Calculated properties

| Formula | System | Theory | Remark | Result |
|---|---|---|---|---|
| elementary reaction SiCl2CH3* → CH3* + SiCl2* on the Sc–Si termination of ScSi(010) (indices for a cell with c < a < b) | - | harmonic transition-state theory on r2SCAN+rVV10//rev-vdW-DF2 | the same calculation in rev-vdW-DF2 missed its lab check on barriers; only an estimate, as no saddle converged | log10(k_1/s⁻¹), forward step, T = 200 °C 6.9; log10(k_1/s⁻¹), forward step, T = 300 °C 8.2; log10(k_1/s⁻¹), forward step, T = 400 °C 9.0; log10 of the reverse reaction rate per site in s⁻¹ at unit coverages and 300 °C 9.6 |
| surface reaction MoO2Br2* + Si* ⟶ MoO2Br* + SiBr* over Si-terminated Mo3Si(110) with 17.7 nm⁻² of preadsorbed Si | slab cell with a surface area of 1.35 nm² | harmonic transition-state theory on optB88-vdW//rev-vdW-DF2 | the same calculation in rev-vdW-DF2 missed its lab check on clean surfaces' barriers; the surface itself rearranges; an adsorbed state may be short-lived; the layer rearranges into a higher form than its reference, and a lower one may exist; the search may have missed a lower arrangement of the layer; a lower path, on which other bonds change too, may exist; a lower minimum lies just before the saddle | log10 of the forward rate constant in s⁻¹ at 200 °C, per site at unit coverages 10.1; log10 of the forward rate constant in s⁻¹ at 300 °C, per site at unit coverages 10.5; log10 of the forward rate constant in s⁻¹ at 400 °C, per site at unit coverages 10.8 |
| the reaction Ti(CH3)Cl3(g) + 2/3 Si3H8(g) → TiSi2(s) + 2/3 H2(g) + CH4(g) + 3 HCl(g) | - | optB88-vdW//rev-vdW-DF2 | this method missed its lab check, putting depositions too far uphill | electronic energy change of the reaction, ΔE 1.35 eV; reaction free energy ΔG(T = 200 °C, p_i = 1 bar for each gas) -0.06 eV; reaction free energy ΔG(T = 300 °C, p_i = 1 bar for each gas) -0.35 eV; reaction free energy ΔG(T = 400 °C, p_i = 1 bar for each gas) -0.64 eV |
| Mo atom dissolved interstitially in amorphous Hf2Si2O5N2 | net charge +2, mean of the cells | DFT (r2SCAN) | not checked against measurements; a learned potential made the glass | E_m for migration 10 Å away from the lowest-energy site 3.43 eV |
| ZrO2, antipolar o-phase (Pbca), Sc on 6.25% of cation sites, 1.56% of O sites vacant for charge compensation and another 3.12% of O sites vacant without compensation | unstressed, disorder represented by a single Zr30Sc2O61 quasirandom cell | r2SCAN+rVV10 | - | CN_eff(Sc) 5.9; mean bond distance of Sc to its bonded neighbours 2.130 angstrom; CN_eff(Zr) 6.5; mean bond distance of Zr to its bonded neighbours 2.143 angstrom; CN_eff(O) 3.4; mean bond distance of O to its bonded neighbours 2.142 angstrom |
| t-phase Hf0.5Zr0.5O2 (P42/nmc) with 6.25% Al (cation-site basis) and 1.56% compensating O vacancies (O-site basis) | +1% biaxial strain relative to the polar phase's (001) plane, lowest-energy orientation for this phase, one Hf15Zr15Al2O63 SQS cell | DFT-LDA | the same calculation in r2SCAN+rVV10 missed its lab check; the tetragonal cell is distorted, and is tetragonal only on average | energy relative to the polar o-phase (Pca2_1) film 7.7 meV per formula unit |
| the aqueous cleavage of the Si-N bond of Si(OSi(OH)3)(OH)2-NHSiH3 (a cluster model of nitride with silica on it) by H2PO4⁻ | 3 further explicit waters, etchant at 1 mol/L, associative path | r2SCAN-D4/SMD//B3LYP-D4 | this method missed its lab check; ωB97M-V's Si-N barriers are far below those from measured etch rates | ΔG‡(25 °C, largest rise from reactants or any earlier minimum) 43.4 kJ/mol; log10 of the Eyring rate constant per bond (s⁻¹) at 25 °C and 1 M etchant 5.2 |
| gas-phase protolysis Sc(MeCp)3 + N2H4 → Sc(NH2NH)(MeCp)2 + MeCpH | MeCpH: 1-methylcyclopentadiene | r2SCAN-D4//ωB97X-D3(BJ) | the same calculation in ωB97M-V missed its lab check on activation energies | Δ‡H at 298 K (singlet PES, referenced to separated reactants) -7.4 kJ/mol |
| amorphous InGaZnO4 with an amorphous Al2O3 overlayer | O atom (bonded to 1 Al at 1.80 Å, 1 Ga at 1.83 Å and 1 In at 2.14 Å; 2.6 Å from the defect's centre; 0.4 Å into the amorphous Al2O3 from the interface) at an O vacancy with added F (charge +1; 2.3 Å into the amorphous Al2O3 from the interface) in a stack | PBEsol ΔSCF on HSE06 geometries | atoms' shifts narrowly missed their lab check; one small model of the interface | O 1s XPS peak shift toward higher binding energy from the average position inside the amorphous Al2O3 before the defect is introduced 0.20 eV; O 1s initial-state shift with respect to the average binding energy in the interior of the amorphous Al2O3 without the defect 0.82 eV; ΔBE(O 1s), final-state component, w.r.t. avg. BE inside defect-free a-Al2O3 -0.62 eV |
| a Si vacancy with added 3 H near the interface of SiO2 on Si0.75Ge0.25(001) strained to Si | 3.5 Å into the Si0.75Ge0.25 from interface 1 | hybrid DFT (HSE06) | one site in one model | total spin magnetic moment (q = 0) 1 μB; Hirshfeld spin on the main spin-bearing atom, Ge, q = 0 0.51 μB |
| bare ZrN(100) | ordered monolayer of the carboxylic acid C7H6O2 (R-COOH → RCOO* + ½ H2, R = phenyl), 4.77 molecules per nm², 2 per cell | BEEF-vdW on rev-vdW-DF2 geometries | this kind of calculation missed its lab check; such changes were mostly too negative | overlayer-induced change in work function ΔW -0.15 eV |
| tetragonal rutile O2Sn | Sc-on-Sn substitution (Sc_Sn), +1 charge state, total spin 1, close to C2v | PBEsol on HSE06 geometries | not a gapped ground state in this method | total spin-up minus spin-down population of the O atoms 2.07 electrons; total spin-up minus spin-down population of the Sc atoms -0.02 electrons; total spin-up minus spin-down population of the Sn atoms -0.05 electrons |
| heavily nitrogen-doped InP (F-43m, 1.2×10²¹ dopant atoms/cm³ on 6.25% of the phosphorus sites) | without spin-orbit coupling, r2SCAN+rVV10 cell size and shape kept as before doping, periodically spaced neutral dopants | HSE06 on r2SCAN geometries | not checked against measurements | electron–dopant coupling strength (RMS matrix element × cell volume, Δk = 1.07 Å⁻¹, 0.81 eV from the CB edge) 130 eV Å³ |
| amorphous indium zinc oxide with an atomic In:Zn ratio of 1:5 | O atom (bonded to 4 Zn; 2.73 Å from the defect) at an O vacancy holding two H (charge 0; as two H on metals; the missing O was bonded to 4 Zn; nearest metals Zn at 1.9 Å, Zn at 1.9 Å, Zn at 2.3 Å, Zn at 2.4 Å and Zn at 3.1 Å) | HSE06 on r2SCAN geometries | such values missed their lab check; a learned potential made the glass | C_Q(¹⁷O) -3.01 MHz |
| a single Ta adatom at a close-packed step of W(110) | - | transition-state theory on r2SCAN+rVV10 | this method missed its lab check on barriers; the slab's magnetism may be an artefact; the prefactor is assumed, and may be tenfold off | exchange rate per path for step descent at 25 °C 1.8e-12 s⁻¹; exchange rate per path for step descent at 100 °C 1.1e-07 s⁻¹; exchange rate per path for step descent at 250 °C 0.034 s⁻¹; exchange rate per path for step descent at 400 °C 37 s⁻¹ |
| (101) surface of α-cristobalite SiO2 with 4.9 Q³ silanols/nm² | band of the C-C stretch of CH bonded to two C and Hf (the lower in wavenumber of 2 such; 2 modes per cell) at the reacting site after the step O-H* + HfCp2Me2 → O-Hf(C5H5)2Me* + CH4, 1.6 nm² per periodic cell | r2SCAN+rVV10 | not checked against measurements; the product may have lower forms | infrared intensity I_⊥ (per cell, field perpendicular to the surface plane) 1.3 km/mol |